With r2SCAN+rVV10, we obtain for butyl(dimethylamino)dimethylsilane adsorbed on methylated amorphous SiO2 (a model of SiOCH), with 2.8 Si-CH3 and 1.4 OH per nm² (1.45 nm² cell) (remark: one patch of a glass that a learned potential made; the slab may have a lower form) a change in the cell's dipole moment on adsorption (positive if its positive end points outward) of 0.40 e Å, a zero-point correction to the adsorption energy of 0.05 eV and a harmonic entropy of adsorption (250 °C, 1 bar) of -213 J/(mol K).
With r2SCAN+rVV10, we obtain for tetraisopropoxohafnium adsorbed on β-phase Si3N4(0001) covered by 6.0 OH and 6.0 NH per nm² (1.50 nm² supercell) (remark: the slab has a lower form) a change in the cell's dipole moment on adsorption (positive if its positive end points outward) of 0.83 e Å, a zero-point correction to the adsorption energy of 0.06 eV and a harmonic entropy of adsorption (250 °C, 1 bar) of -264 J/(mol K).
Calculations on dimethylbis(methylcyclopentadienyl)hafnium adsorbed on amorphous HfO2 surface with an OH density of 6.7 nm⁻² (1.19 nm² supercell) with r2SCAN+rVV10 (remark: crowded by its periodic images; one patch of a glass that a learned potential made) yield a change in the cell's dipole moment on adsorption (positive if its positive end points outward) of -0.01 e Å, a zero-point correction to the adsorption energy of 0.04 eV and a harmonic entropy of adsorption (250 °C, 1 bar) of -195 J/(mol K).
With r2SCAN+rVV10, we obtain for bis(cyclopentadienyl)nickel adsorbed on clean (0001) facet of Ru (1.01 nm² supercell) (remark: crowded by its periodic images; the adsorbed molecule has a nearly broken bond) a change in the cell's dipole moment on adsorption (positive if its positive end points outward) of 0.79 e Å, a change in work function on adsorption of -1.46 eV, a zero-point correction to the adsorption energy of -0.15 eV and a harmonic entropy of adsorption (250 °C, 1 bar) of -204 J/(mol K).